We ran HSE12s+SOC on SrAuPdSi2 (space group I-4m2, No. 119) and found that its density of states within about 0.2 eV of the Fermi level is 0.341 states/eV per atom.

We ran rev-vdW-DF2 on BaAuSi2Ge (space group I4mm, No. 107) and found that its density of states within about 0.2 eV of the Fermi level is 0.235 states/eV per atom.

We ran r²SCAN on LaAg3In2 (space group Cmmm, No. 65) and found that its density of states within about 0.2 eV of the Fermi level is 0.414 states/eV per atom, its Drude plasma energy (mean over directions) is 5.074 eV and its resistivity times mean free path, ρλ (mean over directions) is 14.70 10⁻¹⁶ Ω m².

We ran v2-sregTM on SnGe4C (space group I-4m2, No. 119) (biaxially strained by +1.5% in the (001) plane, cell otherwise fixed) (remark: doubtful: the average over energy may be far from the value at the Fermi level itself, and can even change the other way) and found that its density of states within about 0.2 eV of the Fermi level is 0.191 states/eV per atom.

We ran LDA on Ba2CuZn (space group R3m, No. 160) and found that its density of states within about 0.2 eV of the Fermi level is 0.769 states/eV per atom and its mean Fermi velocity is 4.253 10⁵ m/s.

When Ti2Ag2C (space group R-3m) is calculated with LAK, the density of states within about 0.2 eV of the Fermi level is 0.422 states/eV per atom.

When NbMoGe4 (space group C2/m, No. 12) is calculated with r2SCAN+SOC, the density of states within about 0.2 eV of the Fermi level is 0.294 states/eV per atom.

We ran PBEsol on ZrHfNiSi3 (space group Amm2) (on the lattice of ZrTiNiSi3) and found that its density of states within about 0.2 eV of the Fermi level is 0.597 states/eV per atom.

When CaPtSn (space group P4/nmm, No. 129) is calculated with vdW-DF3-opt2, the density of states within about 0.2 eV of the Fermi level is 0.593 states/eV per atom.

When Ge2Si3C3 (space group P3m1, No. 156) (applied [11-20]–[1-100] shear of +1.5%) is calculated with LDA, the density of states within about 0.2 eV of the Fermi level is 0.238 states/eV per atom, the energy relative to the unstrained cell is 1.200 meV/atom and the shear stress is 1.931 GPa.

When ScZr3Al2 (space group P-4m2, No. 115) (same cell size and shape as ScZr3Sn2) is calculated with MS0, the density of states within about 0.2 eV of the Fermi level is 0.757 states/eV per atom.

When AlGa (space group P-6m2, No. 187) is calculated with TPSS, the density of states within about 0.2 eV of the Fermi level is 0.425 states/eV per atom.